{"compound": "Ru", "space_group": "P63/mmc", "system": "Si solute atom at the (0001) surface, unreconstructed, with the B step (close-packed, with a triangular microfacet), on the vicinal (01-19) surface with terraces 10.5 Å wide on average, between A and B steps in turn, one Si per 8.1 Å of step, with Si as an adatom on the terrace, in an fcc hollow", "method": "GGA-PBEsol", "height above the unrelaxed terrace [Å]": 1.76, "shortest Si-Ru distance [Å]": 2.37}